DFT results

O6 Pb2 Ru1 Ta1 (No. 123), at 5 gigapascals / GGA-PBEsol / density of states within about 0.2 eV of the Fermi energy 0.317 states/eV per atom / spin polarisation near the Fermi level -32.99 % / largest local spin magnetic moment μ<sub>spin</sub> 0.511 Bohr magnetons
Sn3Ge2Si3 (P3m1), at 3 GPa / AM05+SOC / density of states within about 0.2 eV of the Fermi energy 0.186 states/eV per atom
ScZr2As (Cmcm) / LDA (VWN) / density of states within about 0.2 eV of the Fermi energy 1.024 states/eV per atom
C5 Si1 Zr4 (No. 160) / DFT-LDA / density of states within about 0.2 eV of the Fermi energy 0.552 states/eV per atom
kotulskite (PdTe) (No. 194) / HSEsol / density of states within about 0.2 eV of the Fermi energy 0.381 states/eV per atom / ⟨v<sub>F</sub>⟩ 7.474 10⁵ m/s
P4 S1 Sc5 (No. 139), at 3 gigapascals / GGA-PBEsol / density of states within about 0.2 eV of the Fermi energy 0.198 states/eV per atom
Ge3S2Te4 (P3m1), -1% biaxial strain in the (0001) plane / HSE / density of states within about 0.2 eV of the Fermi energy 0.517 states/eV per atom
La1 Li1 Mg2 (No. 225) / PBEsol+SOC / density of states within about 0.2 eV of the Fermi energy 0.611 states/eV per atom
B2 Ga2 N1 P3 (No. 156) / GGA-PBEsol / density of states within about 0.2 eV of the Fermi energy 0.177 states/eV per atom
Hf3 In5 (No. 47) / HSE / density of states within about 0.2 eV of the Fermi energy 0.340 states/eV per atom
SiSe (F-43m) / vdW-DF / density of states within about 0.2 eV of the Fermi energy 0.264 states/eV per atom / ⟨v<sub>F</sub>⟩ 3.881 10⁵ m/s / relative energy vs. the Cmc21 polymorph 615.2 meV atom⁻¹
C2 Fe1 N3 Ti4 (No. 160) / revTPSS / density of states within about 0.2 eV of the Fermi energy 0.197 states/eV per atom
Cu1 Hg7 (No. 69) / HSE12s / density of states within about 0.2 eV of the Fermi energy 0.357 states/eV per atom
In2 Pu1 (No. 227) / r²SCAN (remark: doubtful: the average over energy may be far from the value at the Fermi level itself, and can even change the other way) / density of states within about 0.2 eV of the Fermi energy 1.540 states/eV per atom
In1 Pt2 (No. 194), at 15 gigapascals / r²SCAN+SOC / density of states within about 0.2 eV of the Fermi energy 0.277 states/eV per atom
Co2 Ni1 Si5 Ti1 (No. 156) / HSE / density of states within about 0.2 eV of the Fermi energy 0.265 states/eV per atom